First-principles data

Crystal, Space group, System, Theory, Remark, Ionization potential (IP) [eV], expt.
Zn3S2Se, #44, "(100) surface, 3.8 Å slab", HSE06@PBE, -, 6.70, -
antifluorite Na2Se, Fm-3m, "(110) surface, 19.3 Å film", GGA-PBE, -, 4.62, -
LiBC, P63/mmc, "(11-20) surface, 4.1 Å film", DFT-LDA, -, 4.05, -
TiO2, #62, "(010) surface, 5.6 Å slab", HSE, -, 8.93, TiO2 (phase not stated): ionisation energy 7.3 eV
ordered Hf0.5Zr0.5S2, -, sheet, LAK, -, 6.82, -
In4Te2SeS, -, sheet, PBE+D3(BJ), doubtful, 5.16, -
Li3Sb, Fm-3m, "(110) surface, 6.9 Å film", GGA-PBEsol, -, 4.14, "Li3Sb (α, Na3As type, P63/mmc): ionisation energy 3.9 eV (photoemissive threshold)"
Ge2SbAlSe5, #156, "sheet, layer number N = 1", DFT-LDA, doubtful, 5.04, -
cubic Cs3AlF6, -, "(110) surface, 9.8 Å slab", GGA-PBEsol, -, 6.71, -
In3GaSe4, Cm, "sheet, 1 layer", PBEsol+D3, doubtful, 6.04, -
GeBiSbTe4, R3m, "sheet, 1 layer", DFT-LDA, doubtful, 4.72, -
Sc2InGaN4, P21/m, "(010) surface, 6.3 Å film", GGA-PBEsol, -, 4.23, -